We ran DFT (r2SCAN) on La2Au4SnBi (P-3m1) and found that its unscreened intraband plasma energy is 3.47 eV, its smallest principal value of unscreened ħω_p is 2.86 eV, its ħω of the lowest plasmon is 12.14 eV, its plasmonic quality factor −ε$_1$/ε$_2$ at 633 nm is 0.24, its percentage of solar radiation absorbed by an opaque slab is 43 % and its T$_{vis}$ of a 10 nm film is 30 %.